Calculated properties

At the DFT (PBEsol) level, Cd$_3$Mg$_3$S$_4$Se$_2$ [No. 99] shows a lowest optical phonon at the zone centre (negative if imaginary) of 39.60 cm⁻¹. At the HSE06 hybrid DFT level, Gd3AlC [Pm-3m] (-2.4% biaxial strain in the (001) plane) shows a lowest optical phonon at the zone centre (negative if imaginary) of -92.96 cm⁻¹. According to DFT (PBEsol), TiAl2 [Cmmm] (-1% biaxial strain in the (100) plane) has a lowest optical phonon at the zone centre (negative if imaginary) of 218.8 cm⁻¹. At the DFT (PBEsol) level, IrPTi [No. 216] shows a lowest optical phonon at the zone centre (negative if imaginary) of 261.7 cm⁻¹, a mean electronic relative permittivity of 17.42, a mean lattice thermal conductivity at 300 K of 25.59 W/(m K), a mean lattice thermal conductivity at 300 K with a single isotope of each element of 26.29 W/(m K), a long-wavelength refractive index (mean over directions) of 4.173 and a birefringence (extraordinary less ordinary index) of 0.000. At the GFN1-xTB (tight binding) level, ordered Si$_{0.5}$Ge$_{0.5}$ [No. 44] (biaxially strained by -0.8% in the (001) plane) shows a lowest optical phonon at the zone centre (negative if imaginary) of 80.46 cm⁻¹. At the DFT-LDA level, L21 AlCo$_2$Mn shows a lowest optical phonon at the zone centre (negative if imaginary) of 255.2 cm⁻¹. According to DFT (PBEsol), BaRb$_2$Sn$_2$Te$_4$ [No. 12] has a lowest optical phonon at the zone centre (negative if imaginary) of 35.77 cm⁻¹. At the rVV10 level, PtS$_3$Se$_3$Sn$_2$ [No. 8] (biaxially strained by +1% in the (001) plane) shows a lowest optical phonon at the zone centre (negative if imaginary) of 52.87 cm⁻¹. According to rVV10, Sc$_2$Se$_2$Te [No. 166] has a lowest optical phonon at the zone centre (negative if imaginary) of 59.18 cm⁻¹. At the DFT (PBEsol) level, W5Ti3 [Pm] shows a lowest optical phonon at the zone centre (negative if imaginary) of 78.26 cm⁻¹, an electron-phonon coupling constant λ of 0.659 and an electrons' mean free path at 300 K of 1.703 nm. At the PET-OMat-S (machine-learned potential) level, Ca6PtAg [Amm2] shows a lowest optical phonon at the zone centre (negative if imaginary) of 52.91 cm⁻¹. At the HSE06 hybrid DFT level, O$_2$Ru [No. 205] shows a lowest optical phonon at the zone centre (negative if imaginary) of 212.5 cm⁻¹.